At the GW (G0W0@PBE) level, orthorhombic Ga2Al2P3As (Amm2) (+5.4% shear strain between [001] and [010]) shows a theoretical band gap of 1.70 eV.
At the PBE level, tetragonal NaBiF2Cl2 (P4mm) shows a m_e* of 0.40 mₑ.
According to PBE+D3, cubic Mg3As2 (magnesium arsenide) (Pn-3m) has a theoretical band gap of 0.72 eV. When Mg3As2 (cubic, Ia-3) is measured, the band gap is 2.6 eV.
At the PBEsol level, orthorhombic Co2PtAl (Pmmm) (-0.8% biaxial strain in the (100) plane) shows a volume of 12.1 Å³ per atom.
According to PBE, Fe6Co (C2/m) (-0.5% uniaxial strain along [001]) has a magnetic moment per atom of 2.31 Bohr magnetons per atom.
According to PBEsol, monoclinic NaLi7O4 (Cm) (-0.5% biaxial strain in the (010) plane) has a strain-induced change in total energy of 0.250 meV/atom and a mean in-plane stress σ_∥ (positive = tensile) of -0.710 GPa.
According to HSE06, PbGe3Se4 (Cm) (+2% biaxial strain in the (010) plane, other dimensions held) has a theoretical band gap of 0.52 eV.
According to PBE, rhombohedral CrFePt2Cd2 (R3m) (remark: not the ground state) has a formation enthalpy of 0.20 eV/atom.